Calculated properties

## clean ($\bar{1}$11)-oriented monoclinic ZrO$_{2}$ surface, F atom (bonded to Zr of the surface) of reacted ClF3 (split into ClF (on O and Zr) and 2 × F (on Zr)), θ = 0.75 nm⁻²
HSE06 ΔSCF on r2SCAN+rVV10 geometries results
remark: not checked against measurements; other products may be lower
core-level F 1s binding-energy shift (relative to F bonded to Cl in gaseous ClF3, a mean over 3 such atoms): -4.45 eV

## fluorinated monoclinic HfO2(001), with 7.6 bridging F per nm², F atom (bonded to B, and to Hf of the surface; one of 2 alike) of intact adsorbed BF3, coverage 0.95 per nm²
HSE06 ΔSCF on r2SCAN+rVV10 geometries results
remark: not checked against measurements; one of several forms of this termination; the surface is metastable, as it has a lower form
core-level F 1s binding-energy shift (relative to F bonded to B in gaseous BF3): -2.75 eV

## clean wz-ZnO(10$\bar{1}$0) surface, F atom (bonded to 2 Zn of the surface) of the adsorbed product of the step WF5* → WF4* + F* (earlier: WF6 dissociates at its bond to F), θ = 0.75 nm⁻²
PBEsol ΔSCF on r2SCAN+rVV10 geometries results
remark: not checked against measurements; the product may have lower forms
core-level F 1s binding-energy shift (relative to F bonded to W in gaseous WF6): -4.41 eV

## bare anatase TiO2(101), F atom (bonded to Cl) of intact adsorbed ClF3, coverage 0.86 per nm²
PBEsol ΔSCF on r2SCAN+rVV10 geometries results
remark: not checked against measurements; at best metastable, as a reacted form is lower; less sure, as electrons probably drifted into a level that the hole pulls down
core-level F 1s binding-energy shift (relative to F bonded to Cl in gaseous ClF3, 1.61 Å from its heavy neighbour): -3.93 eV

## amorphous SiO$_{2}$ bearing 2.1 trimethylsiloxy (OSiMe3) groups and 2.1 OH per nm², F atom (bonded to Hf; one of 4 alike) of intact adsorbed HfF4, θ = 0.69 nm⁻²
HSE06 ΔSCF on r2SCAN+rVV10 geometries results
remark: not checked against measurements; one small patch, and a learned potential made the glass; the surface is metastable, as it has a lower form
core-level F 1s binding-energy shift (relative to F bonded to Hf in gaseous HfF4): -3.06 eV